Simulation summary

Calculations on a sheet of CrAsS4 with HSEsol (remark: not the ground state) yield a calculated band gap of 1.59 eV.
With PBE0, we obtain for BaScPI2 (P-6m2, No. 187) (external pressure of 6 GPa) a calculated band gap of 1.88 eV.
Calculations on ordered InSe0.75S0.25 (P3m1, No. 156) with HSE06@PBE yield a calculated band gap of 1.00 eV.
With PBE0@PBE, we obtain for GeBiSb3Te7 (P3m1) (-0.75% biaxial strain in the (0001) plane) (remark: doubtful: the step to a band edge, which was taken from another method's bands, may not hold here) a calculated band gap of 1.19 eV.